Computed values

AgCaTeBr (R-3m) by r²SCAN+rVV10 shifted to the HSE06 gap → calculated onset–gap separation (E_onset − E_gap) 0.08 eV, threshold energy for direct absorption of 10 per micrometer 3.57 eV, direct-transition absorption coefficient α(589 nm) 0.00 per μm, photovoltaic efficiency limit of a 0.5 μm film from direct optical transitions 8.8 %
BaCu2HfS4 (I222) by r²SCAN shifted to the HSE06 gap → calculated onset–gap separation (E_onset − E_gap) 0.22 eV, threshold energy for direct absorption of 10 per micrometer 3.03 eV, direct-transition absorption coefficient α(589 nm) 0.00 per μm, photovoltaic efficiency limit of a 0.5 μm film from direct optical transitions 10.0 %
C4H16Fe3N4Se4 (C2/c) by r²SCAN+rVV10 shifted to the HSE06 gap → calculated onset–gap separation (E_onset − E_gap) 0.09 eV, threshold energy for direct absorption of 10 per micrometer 2.47 eV, direct-transition absorption coefficient α(589 nm) 0.00 per μm, photovoltaic efficiency limit of a 0.5 μm film from direct optical transitions 15.8 %
NaOs2Br8 (P-1) by r²SCAN+rVV10 shifted to the HSE06 gap → calculated onset–gap separation (E_onset − E_gap) 0.06 eV, threshold energy for direct absorption of 10 per micrometer 1.02 eV, direct-transition absorption coefficient α(589 nm) 11 per μm, photovoltaic efficiency limit of a 0.5 μm film from direct optical transitions 25.0 %
NpZnRbS3 (Cmcm) by r²SCAN+rVV10 shifted to the HSE06 gap → calculated onset–gap separation (E_onset − E_gap) 0.18 eV, threshold energy for direct absorption of 10 per micrometer 2.77 eV, direct-transition absorption coefficient α(589 nm) 0.00 per μm, photovoltaic efficiency limit of a 0.5 μm film from direct optical transitions 11.9 %
Co5CrO12 (P-1) by r²SCAN+U+rVV10 shifted to the HSE06 gap → calculated onset–gap separation (E_onset − E_gap) 0.30 eV, threshold energy for direct absorption of 10 per micrometer 3.07 eV, direct-transition absorption coefficient α(589 nm) 0.00 per μm, photovoltaic efficiency limit of a 0.5 μm film from direct optical transitions 11.9 %
MnMgRb2H6 (P-3m1) by r²SCAN shifted to the HSE06 gap → calculated onset–gap separation (E_onset − E_gap) 0.59 eV, threshold energy for direct absorption of 10 per micrometer 3.38 eV, direct-transition absorption coefficient α(589 nm) 0.00 per μm, photovoltaic efficiency limit of a 0.5 μm film from direct optical transitions 2.6 %
W3MoTe8 (P-6m2) by r²SCAN+rVV10 shifted to the HSE06 gap → calculated onset–gap separation (E_onset − E_gap) 0.19 eV, threshold energy for direct absorption of 10 per micrometer 1.59 eV, direct-transition absorption coefficient α(589 nm) 25 per μm, photovoltaic efficiency limit of a 0.5 μm film from direct optical transitions 28.3 %